Simulation summary

| Crystal | System | Theory | Remark | Result |
|---|---|---|---|---|
| unimolecular decomposition of BH3(CO)(g) to BH2(CO)(g) and H(g) | - | B2GP-PLYP-D3(BJ)//ωB97X-D3(BJ) | not checked against measurements | bond dissociation energy at 0 K 3.22 eV |
| GaN | Co_i migration, path: the lowest for long-range travel within one plane, charge +2 | r²SCAN | not checked against measurements | E_m 1.19 eV; volume of migration, defined as +∂E_m/∂p 3.9 Å3 |
| zircon-type HfSiO4 | pair made of interstitial hydrogen and a nitrogen-on-oxygen substitution, charge +2, C1 symmetry, local vibrational mode: the 4th highest of 4, in a phonon gap | r²SCAN | its lab check passed, but had no case like this | harmonic vibrational frequency 739 cm⁻¹; harmonic wavenumber with deuterium substituted for the hydrogen atom of the defect 724 cm⁻¹; localised-mode wavenumber in the harmonic approximation for ¹⁵N rather than ¹⁴N on the defect's N site 729 cm⁻¹; harmonic vibrational frequency with ¹⁸O substituted for ¹⁶O at an O site 1.51 Å from the defect N atom 724 cm⁻¹ |
| gas-phase ion-pair formation e⁻ + TaCl4(SMe) → TaCl4⁺ + SMe⁻ + e⁻ | - | B2GP-PLYP-D3(BJ)//ωB97X-D3(BJ) | not checked against measurements | thermodynamic threshold energy at 0 K 8.23 eV |